GGA-PBEsol predicts that the gadolinium aluminum gallium oxide Gd$_{2}$AlGaO$_{6}$ (space group Cm, No. 8) has a magnetic moment of 1.40 μ_B/atom. r²SCAN predicts that Co$_{2}$NCl (space group P3m1, No. 156) has a magnetic moment of 0.98 μ_B/atom.